1. Mo2 Nb1 Ta8 Ti1 [P-1, triclinic]: DFT-HSE06 calculated electronic band gap 0.00 eV
2. Fe2 Si1 [P-3m1, trigonal], In at the Si position (In_Si), 1 in 12: DFT-HSE06 (remark: doubtful: it includes the strain energy of another functional's geometry) energy of substitution -0.29 eV
3. Ag1 Al2 Cu2(100) slab [P4/mbm, tetragonal], 10.7 Å film: DFT-r2SCAN WF 4.49 eV
4. ordered ZnS0.75Te0.25 [P-4m2, tetragonal], neutral Te vacancy defect (Vac_Te), 32-atom cell, from the pure elements: r2SCAN-L (remark: doubtful: it includes the strain energy of another functional's geometry) formation enthalpy 2.56 eV
5. Mo2 S7 Te1 Ti2 [P3m1, trigonal]: HSE06+D3(BJ) electronic DOS in a window of about ±0.4 eV centered on the Fermi energy 0.208 states/eV per atom, spin polarisation near the Fermi level 31.19 %, largest on-site spin moment 0.497 Bohr magnetons
6. Mg4 Zn3 [P6/mmm, hexagonal], neutral Zn vacancy defect (Vac_Zn), 42-atom cell: HISS electronic DOS in a window of about ±0.4 eV centered on the Fermi energy 0.277 states/eV per atom
7. Al2 In1 N6 Sc3 [P2/m, monoclinic]: DFT-r2SCAN cell length a 5.413 Å, b lattice parameter 3.101 Å, unit cell dimension c 7.638 Å
8. Ni7Sn [P-6m2]: DFT-HSE06 electronic DOS in a window of about ±0.4 eV centered on the Fermi energy 0.292 states/eV per atom, spin polarisation near the Fermi level -14.11 %, largest on-site spin moment 0.978 Bohr magnetons